* ordered Ge₀.₅Si₀.₅O₂ in C2, no. 5, +3% biaxial strain in the (010) plane, other dimensions held: DFT (PBE) mean distance to the nearest neighbour 1.685 Å, shortest distance from O to its first shell of neighbours 1.624 Å, longest distance from O to its first shell of neighbours 1.775 Å
* BaLiAgGeSe₄ in I-4, no. 82, +3% uniaxial strain along [001], other dimensions held: DFT (PBEsol) mean distance to the nearest neighbour 2.559 Å, shortest distance from Se to its first shell of neighbours 2.372 Å, longest distance from Se to its first shell of neighbours 2.671 Å
* ordered Mg₀.₃₇₅Zn₀.₆₂₅O in Pm, no. 6, +1.5% shear strain between [001] and [010]: DFT (PBE) mean distance to the nearest neighbour 1.992 Å, shortest distance from O to its first shell of neighbours 1.981 Å, longest distance from O to its first shell of neighbours 2.022 Å
* Pb₂BiTaO₆ in Amm2, no. 38, +1% biaxial strain in the (001) plane, other dimensions held: DFT (PBEsol) mean distance to the nearest neighbour 2.074 Å, shortest distance from Ta to its first shell of neighbours 1.847 Å, longest distance from Ta to its first shell of neighbours 1.927 Å
* Pd₃AlPb₂Br₂ in Imm2, no. 44, on the lattice of Pd3AlPb2I2: rev-vdW-DF2 mean distance to the nearest neighbour 2.718 Å, mean distance from the Br site to its first shell of neighbours 2.830 Å
* alpha-titanium in P6₃/mmc, no. 194, +1.5% biaxial strain in the (0001) plane, other dimensions held: DFT (PBE) mean distance to the nearest neighbour 2.893 Å, shortest distance from Ti to its first shell of neighbours 2.893 Å, longest distance from Ti to its first shell of neighbours 2.983 Å
* Sr₃TiRuO₇ in I4mm, no. 107, on the lattice of Sr3HfRuO7: DFT (PBE) mean distance to the nearest neighbour 2.171 Å, mean distance from the Ti site to its 6 nearest neighbours 2.011 Å
* Sb₂GaP₂As in Imm2, no. 44, on the lattice of In2GaP2As: DFT (PBEsol) mean distance to the nearest neighbour 2.456 Å, mean distance from the Sb site to its 4 nearest neighbours 2.661 Å
* Ga₃P₂As in I-4m2, no. 119, on the lattice of In3P2As: DFT (PBE) mean distance to the nearest neighbour 2.603 Å, mean distance from the Ga site to its 4 nearest neighbours 2.613 Å
* BaCaTi2O6 in Imm2, +2% biaxial strain in the (100) plane, other dimensions held: DFT (PBEsol) mean distance to the nearest neighbour 2.015 Å, shortest distance from O to its first shell of neighbours 1.846 Å, longest distance from O to its first shell of neighbours 2.025 Å
* silver orthovanadate in C2/c, no. 15, +3% biaxial strain in the (001) plane, other dimensions held: DFT (r2SCAN) mean distance to the nearest neighbour 1.910 Å, shortest distance from O to its first shell of neighbours 1.717 Å, longest distance from O to its first shell of neighbours 1.757 Å
* Cr₃B₄ in Immm, no. 71, +4.5% biaxial strain in the (100) plane, other dimensions held: DFT (PBEsol) mean distance to the nearest neighbour 1.976 Å, shortest distance from B to its first shell of neighbours 1.792 Å, longest distance from B to its first shell of neighbours 1.814 Å
* CdCoTe2 in Cm, on the lattice of CdMnTe2: DFT (PBEsol) mean distance to the nearest neighbour 2.650 Å, mean distance from the Co site to its 4 nearest neighbours 2.646 Å
* SbFeCTe in Pmn2₁, no. 31, on the lattice of RuFeCTe: DFT (PBEsol) mean distance to the nearest neighbour 2.076 Å, mean distance from the Sb site to its 3 nearest neighbours 2.031 Å
* PtNi₃Ge₂Si₂ in Pm, no. 6, -4.5% uniaxial strain along [001], other dimensions held: DFT (PBE) mean distance to the nearest neighbour 2.332 Å, shortest distance from Ni to its first shell of neighbours 2.295 Å, longest distance from Ni to its first shell of neighbours 2.832 Å
* SrMn₂O₄ in Fddd, no. 70, on the lattice of CaMn2O4: DFT (PBE) mean distance to the nearest neighbour 1.964 Å, mean distance from the Sr site to its 4 nearest neighbours 2.350 Å